Calculated properties

crystal & functional & nearest-neighbour distance from adsorbate Ti to surface Ti [Å] & shortest Ti-Al distance (adsorbate Ti, surface Al) [Å] & shortest C-Al distance (adsorbate C, surface Al) [Å] & shortest Cl-Al distance (adsorbate Cl, surface Al) [Å] & Ti–C bond length in the adsorbate [Å] & longest C–H bond in the adsorbed species [Å] \\
\hline
Ti(CH3)Cl2 adsorbed on Al-terminated γ-TiAl(110) & rev-vdW-DF2 & 2.64 & 2.73 & 2.17 & 2.38 & 2.27 & 1.12 \\